Computed values

Ti₃V₂O₉ (space group C2/c) | r2SCAN+U, quasi-harmonic to first order | αV/3 (300 K, r2SCAN+U): 6.6 10⁻⁶/K | r2SCAN+U mean CLTE, 300 K to 1000 K: 8.1 10⁻⁶/K | average Grüneisen parameter at 300 K (r2SCAN+U): 1.43 | r2SCAN+U thermal pressure coefficient at 300 K: 4.24 MPa/K
MgRh₂TiO₆ (space group R3) | r2SCAN+U, quasi-harmonic to first order | αV/3 (300 K, r2SCAN+U): 5.4 10⁻⁶/K | r2SCAN+U mean CLTE, 300 K to 1000 K: 7.0 10⁻⁶/K | average Grüneisen parameter at 300 K (r2SCAN+U): 1.15 | r2SCAN+U thermal pressure coefficient at 300 K: 3.35 MPa/K